When the band of the Si-O stretch of OH bonded to Si (mixed with the motion of the slab's own bonds; the 2nd highest in wavenumber of 3 such; 2 modes per cell) at the reacting site after the step O-H* + HfCl4 → O-HfCl3* + HCl on amorphous SiO2 with 4.1 OH per nm² (1.5 nm² cell) is calculated with rev-vdW-DF2 (remark: not checked against measurements; one small patch, and a learned potential made the glass; the product may have lower forms), the infrared band strength per cell for out-of-plane polarisation is 42 km/mol.